r2SCAN+rVV10 predicts that a neutral La vacancy in LaRhSi2 in P21/m (32-atom cell) has a DOS near EF (about ±0.4 eV) of 0.454 states/eV per atom.

mTASK gives an Ag-for-Sn substitution (Ag_{Sn}) (10-fold site) in Pt2Sn3 in P63/mmc (16.7% Ag doping) a DOS near EF (about ±0.4 eV) of 0.297 states/eV per atom.

BEEF-vdW gives SrIr2As2 in I4/mmm a DOS near EF (about ±0.4 eV) of 0.467 states/eV per atom.

WC gives CaMgCu in P21/c a DOS near EF (about ±0.4 eV) of 0.569 states/eV per atom.

r2SCAN+rVV10 predicts that 6R-tantalum(IV) sulfide has a DOS near EF (about ±0.4 eV) of 0.510 states/eV per atom.

OFR2 predicts that an As-for-P substitution (As_{P}) (4-fold site) in LaCu4P3 in P4/mmm (site fraction 1/12) has a DOS near EF (about ±0.4 eV) of 0.363 states/eV per atom.

vdW-DF-cx gives neutral Zn on the Ir site (Zn_{Ir}) in YIrZn in Cmcm (36-atom supercell) a DOS near EF (about ±0.4 eV) of 0.487 states/eV per atom.

r²SCAN predicts that CaAg2AlS4 in I-42m has a DOS near EF (about ±0.4 eV) of 0.254 states/eV per atom.

r²SCAN gives MgCd2Cu in Fmmm a DOS near EF (about ±0.4 eV) of 0.264 states/eV per atom.

BEEF-vdW predicts that LaPd2Al3 in P6/mmm has a DOS near EF (about ±0.4 eV) of 0.487 states/eV per atom.

optB88-vdW predicts that Mn substituting for Ru in Ba3Ru2NiO9 in P-3m1 (1 in 4) (remark: not the ground state) has a DOS near EF (about ±0.4 eV) of 0.450 states/eV per atom, a spin polarization near the Fermi level of 29.66 %, a net magnetic moment of the simulation cell (spin only) of 14.1 μ_B and a maximum local spin moment of 2.562 μ_B.

LDA gives Mn2Ag2AsS6 in C2/m (remark: not the ground state) a DOS near EF (about ±0.4 eV) of 0.569 states/eV per atom, a spin polarization near the Fermi level of -40.13 % and a maximum local spin moment of 2.370 μ_B.